hydrogenated amorphous silicon carbide (SiC:H) with 42% H (modelled as Si40C44H60), reaction Si-CH3 + HBr → Si-Br + CH4 of one molecule with one Si-CH3 bond, at one 1.86 Å bond picked as typical, with the attacked Si bonded to 4 C, and the leaving C to 3 H and 1 Si at angles of 107°, 113° and 114° to the bond, in the product / r²SCAN+rVV10 (remark: the glass is a bond-switching model) / r(Si_attacked–Br_molecule) 2.25 Å